Simulation summary

[r²SCAN ΔSCF on r²SCAN+rVV10 geometries] bare β-Si3N4 (10-10) surface, N atom (in C6H17HfN3; bonded to 2 C and Hf; one of 2 alike) of reacted Hf(NMe2)4 (split into C6H17HfN3 (on N and Si), H (on N) and C2H6N (on Si)), at a coverage of 0.76/nm² (remark: its lab check passed, but had no case like this; other products may be lower): core-level N 1s binding energy (from the vacuum level of the adsorbate-free surface, calibrated to one measured line) = 403.92 eV, core-level N 1s binding-energy shift (relative to the substrate's own line) = 0.40 eV, initial-state part of the N 1s shift (relative to the substrate's own line) = 0.43 eV, final-state (screening) part of the N 1s shift (relative to the substrate's own line) = -0.03 eV